At the harmonic transition-state theory on r2SCAN+rVV10//rev-vdW-DF2 level, NHNH* dissociation to NHN* + H* at the (211) surface of iridium (remark: the same calculation in rev-vdW-DF2 missed its lab check on barriers) shows a 200 °C forward rate constant, log10(k/s⁻¹) of 2.4, a 300 °C forward rate constant, log10(k/s⁻¹) of 4.3, a 400 °C forward rate constant, log10(k/s⁻¹) of 5.6, a log10 of the reverse rate coefficient in s⁻¹ per surface site at 300 °C, for unit coverages of the reacting species of 1.3 and a log10 of the fraction of gas-phase collisions with the surface that lead to reaction at 300 °C of 0.0.
At the harmonic transition-state theory on optB88-vdW//rev-vdW-DF2 level, CHCHCHCHCH* dissociation to CHCHCHCHC* + H* at the (10-11) surface of ruthenium (remark: the same calculation in rev-vdW-DF2 missed its lab check on barriers) shows a 200 °C forward rate constant, log10(k/s⁻¹) of 10.9, a 300 °C forward rate constant, log10(k/s⁻¹) of 11.3, a 400 °C forward rate constant, log10(k/s⁻¹) of 11.6 and a log10 of the reverse rate coefficient in s⁻¹ per surface site at 300 °C, for unit coverages of the reacting species of 5.2.
At the harmonic transition-state theory on RPBE//rev-vdW-DF2 level, the reaction CH2C(O)CHCCHCH* + O* → CH2C(O)CHCCHC* + OH* on Rh(111) shows a log10 of the forward reaction rate per site in s⁻¹ at unit coverages and 200 °C of -2.5, a log10 of the forward reaction rate per site in s⁻¹ at unit coverages and 300 °C of 0.3, a log10 of the forward reaction rate per site in s⁻¹ at unit coverages and 400 °C of 2.2 and a log10 of the reverse rate coefficient in s⁻¹ per surface site at 300 °C, for unit coverages of the reacting species of 3.1.
At the harmonic transition-state theory on r2SCAN+rVV10//rev-vdW-DF2 level, Mo(CH3)I3(ads) → MoI3(ads) + CH3(ads) on Mo(110) (remark: the same calculation in rev-vdW-DF2 missed its lab check on barriers; DFT didn't follow the whole path; the saddle is mainly another motion than the bond's breaking; further bonds break past the saddle) shows a 200 °C forward rate constant, log10(k/s⁻¹) of 6.1, a 300 °C forward rate constant, log10(k/s⁻¹) of 7.2 and a 400 °C forward rate constant, log10(k/s⁻¹) of 7.9.